Computed values

Calculations on the reaction Mo(CO)6 → Mo(CO)6* (between the inhibitors) at a full inhibitor layer of iodoethane (bound by EtI → C2H5* + I*; 2.6 per nm²) on clean Mo(110) surface (1.54 nm² cell, gas at 10 Pa) with transition-state theory on optB88-vdW//r²SCAN+rVV10 (remark: not checked against measurements; from a constrained structure, not a true saddle; the inhibitors move aside, over an unknown barrier; the top is only an upper limit; the top may be a constrained point on the way into the layer; with estimated vibrations) yield an E_a(from adsorbed state, 250 °C) in the Arrhenius rate law of 0.46 eV, a log10 k_fwd (k_fwd in s⁻¹, adsorbed reactant) at 250 °C of 9.1, a lg(k_rev/s⁻¹), T = 250 °C of -5.6 and a log10 γ (γ = reaction probability per collision) at 250 °C of -4.3.

With transition-state theory on ωB97M-V//r²SCAN+rVV10, we obtain for the reaction [C2H4S2]H* + Hf(NMe2)4 → [C2H4S2]Hf(NMe2)3* + HNMe2 (Hf(NMe2)4 = tetrakis(dimethylamido)hafnium) at a full inhibitor layer of 1,2-ethanedithiol (bound by ethanedithiol + OH* → C2H5S2* + H2O; 3.3 per nm²) on OH-terminated amorphous HfO2 (6.7 OH nm⁻²) (1.19 nm² cell, gas at 10 Pa) (remark: not checked against measurements; one patch of a glass that a learned potential made; with estimated vibrations) an E_a(from adsorbed state, 250 °C) in the Arrhenius rate law of 0.53 eV, a log10 k_fwd (k_fwd in s⁻¹, adsorbed reactant) at 250 °C of 8.0, a lg(k_rev/s⁻¹), T = 250 °C of 6.0, a log10 k_des (k_des in s⁻¹) for the gaseous product at 250 °C of 12.9 and a log10 γ (γ = reaction probability per collision) at 250 °C of -3.4.

With transition-state theory on r²SCAN+rVV10, we obtain for the reaction CoCp(CO)2 → Co(C5H5)(CO)* + CO* (CoCp(CO)2 = dicarbonyl(cyclopentadienyl)cobalt) on clean Co(0001) surface (0.84 nm² cell, gas at 10 Pa) (remark: this method missed its lab check on sticking probabilities; with estimated vibrations) an E_a(from adsorbed state, 250 °C) in the Arrhenius rate law of 0.19 eV, a lg(A/s⁻¹) for the forward reaction of the adsorbed reactant, T = 250 °C of 13.3, a log10 k_fwd (k_fwd in s⁻¹, adsorbed reactant) at 250 °C of 11.4, a lg(k_rev/s⁻¹), T = 250 °C of 5.9 and a log10 γ (γ = reaction probability per collision) at 250 °C of 0.0.

Calculations on the reaction [C2H5S]* + Ru(tmm)(CO)3 → [C2H5S]Ru(tmm)(CO)2* + CO (Ru(tmm)(CO)3 = tricarbonyl(trimethylenemethane)ruthenium) at a full inhibitor layer of diethyl sulfide (bound by Et2S → C2H5S* + C2H5*; 2.2 per nm²) on bare TiN(100) (1.78 nm² cell, gas at 10 Pa) with transition-state theory on rev-vdW-DF2//r²SCAN+rVV10 (remark: not checked against measurements; a higher saddle may lie on the way; an unconfirmed saddle; its electronic state is in doubt; with estimated vibrations) yield an E_a(from adsorbed state, 250 °C) in the Arrhenius rate law of 1.84 eV and a log10 k_fwd (k_fwd in s⁻¹, adsorbed reactant) at 250 °C of -4.7.

Calculations on the reaction Hf(MeCp)2Me2 → HfC7H10* + C6H7* + CH3* (in which further bonds part too; Hf(MeCp)2Me2 = dimethylbis(methylcyclopentadienyl)hafnium) on clean Ru(0001) surface (1.57 nm² cell, gas at 10 Pa) with transition-state theory on optB88-vdW//r²SCAN+rVV10 (remark: r2SCAN+rVV10 missed its lab check on sticking probabilities; a higher saddle may lie on the way; a lower path may exist; other bonds change too; the adsorbed molecule has a nearly broken bond; the saddle may be that of another motion) yield an E_a(from adsorbed state, 250 °C) in the Arrhenius rate law of 0.08 eV and a log10 k_fwd (k_fwd in s⁻¹, adsorbed reactant) at 250 °C of 12.3.

With transition-state theory on r²SCAN+rVV10, we obtain for the reaction MoO2Cl2 → MoOCl2* + O* at a full inhibitor layer of butanethiol (bound by BuSH → C4H9S* + ½ H2; 6.1 per nm²), less one molecule per cell, on bare W(110) (1.48 nm² cell, gas at 10 Pa) (remark: not checked against measurements; from a constrained structure, not a true saddle; the adsorbed precursor is ionized, so this holds only at about one per cell; the rate leaves out the wait in a deeper state, so may be far too fast; the reference layer relaxed to a lower form; the top may be a constrained point on the way into the layer; with estimated vibrations) an E_a(from adsorbed state, 400 °C) in the Arrhenius rate law of 0.17 eV, a lg(A/s⁻¹) for the forward reaction of the adsorbed reactant, T = 400 °C of 12.2 and a log10 k_fwd (k_fwd in s⁻¹, adsorbed reactant) at 400 °C of 10.9.

With transition-state theory on optB88-vdW//r²SCAN+rVV10, we obtain for the reaction HfCp(NMe2)3 → C11H22HfN3* + H* (by C-H scission, on the surface's metal atoms; HfCp(NMe2)3 = (cyclopentadienyl)tris(dimethylamido)hafnium) on uncovered cubic TaN(100) in a distorted form (1.54 nm² cell, gas at 10 Pa) (remark: r2SCAN+rVV10 missed its lab check on sticking probabilities; a structure isn't fully relaxed; includes a rearrangement of the surface; its electronic state is in doubt; the ideal slab's distortion is peculiar to this cell; with estimated vibrations) an E_a(from adsorbed state, 250 °C) in the Arrhenius rate law of 1.02 eV and a log10 k_fwd (k_fwd in s⁻¹, adsorbed reactant) at 250 °C of 3.5.

With transition-state theory on ωB97M-V//r²SCAN+rVV10, we obtain for the reaction O-H* + HfCl4 → O-HfCl3* + HCl at a full inhibitor layer of phenol (bound by phenol + OH* → C6H5O* + H2O; 4.1 per nm²), less one molecule per cell, on OH-terminated amorphous SiO2 (4.1 OH nm⁻²) (1.45 nm² cell, gas at 10 Pa) (remark: not checked against measurements; one patch of a glass that a learned potential made; the slab has a lower form; with estimated vibrations) an E_a(from adsorbed state, 250 °C) in the Arrhenius rate law of 1.02 eV, a log10 k_fwd (k_fwd in s⁻¹, adsorbed reactant) at 250 °C of 1.5, a lg(k_rev/s⁻¹), T = 250 °C of 7.0 and a log10 γ (γ = reaction probability per collision) at 250 °C of -9.3.

With transition-state theory on HSE06-D3(BJ)//r²SCAN+rVV10, we obtain for the reaction Si-H* + Ru(tmm)(CO)3 → Si-Ru(CO)3(tmm·H)* (Ru(tmm)(CO)3 = tricarbonyl(trimethylenemethane)ruthenium) at a full inhibitor layer of butanethiol (bound by BuSH + NH2* → C4H9S* + NH3; 3.4 per nm²) on NH2/H-terminated Si(100)-(2×1) (one of each per dimer, all NH2 on the same side of the dimer row) (1.18 nm² cell, gas at 10 Pa) (remark: not checked against measurements; an unconfirmed saddle; with estimated vibrations) an E_a(from adsorbed state, 250 °C) in the Arrhenius rate law of 1.86 eV, a log10 k_fwd (k_fwd in s⁻¹, adsorbed reactant) at 250 °C of -5.6, a lg(k_rev/s⁻¹), T = 250 °C of 0.7 and a log10 of the forward rate per site in s⁻¹ at 250 °C, ignoring the reverse reaction of -15.5.

With transition-state theory on rev-vdW-DF2//r²SCAN+rVV10, we obtain for the reaction O-H* + WOCl4 → O-WOCl3* + HCl at a full inhibitor layer of (dimethylamino)trimethylsilane (bound by SiMe3(NMe2) + H* → SiC3H9* + C2H7N; 2.7 per nm²), less one molecule per cell, on OH-terminated amorphous Al2O3 (7.2 OH nm⁻²) (1.11 nm² cell, gas at 10 Pa) (remark: not checked against measurements; one patch of a glass that a learned potential made; the slab has a lower form; with estimated vibrations) an E_a(from adsorbed state, 400 °C) in the Arrhenius rate law of 0.52 eV, a log10 k_fwd (k_fwd in s⁻¹, adsorbed reactant) at 400 °C of 9.3, a lg(k_rev/s⁻¹), T = 400 °C of 6.9 and a log10 γ (γ = reaction probability per collision) at 400 °C of -0.4.

With transition-state theory on r²SCAN+rVV10, we obtain for the reaction C5H7O2* + H2 → Hacac + H* at a full inhibitor layer of acetylacetone (enol) (bound by Hacac → C5H7O2* + ½ H2; 2.4 per nm²) on bare Pt(111) (1.67 nm² cell, gas at 10 Pa) (remark: this method missed its lab check on layers' densities and losses; the saddle may be that of another motion) an E_a(from adsorbed state, 250 °C) in the Arrhenius rate law of 0.32 eV, a lg(A/s⁻¹) for the forward reaction of the adsorbed reactant, T = 250 °C of 10.5, a log10 k_fwd (k_fwd in s⁻¹, adsorbed reactant) at 250 °C of 7.4, a lg(k_rev/s⁻¹), T = 250 °C of 5.8 and a log10 γ (γ = reaction probability per collision) at 250 °C of -4.9.

Calculations on the reaction O-H* + Mo(cht)(CO)3 → O-Mo(CO)3(cht·H)* (Mo(cht)(CO)3 = tricarbonyl(cycloheptatriene)molybdenum) on hydroxylated ZrO2(-111) in the monoclinic phase, with 4.5 bridging OH/nm² (1.33 nm² cell, gas at 10 Pa) with transition-state theory on optB88-vdW//r²SCAN+rVV10 (remark: r2SCAN+rVV10 missed its lab check on sticking probabilities; a lower, reacted state exists; includes a rearrangement of the surface) yield an E_a(from adsorbed state, 250 °C) in the Arrhenius rate law of 0.49 eV, a log10 k_fwd (k_fwd in s⁻¹, adsorbed reactant) at 250 °C of 7.5 and a log10 of the forward rate per site in s⁻¹ at 250 °C, ignoring the reverse reaction of 2.6.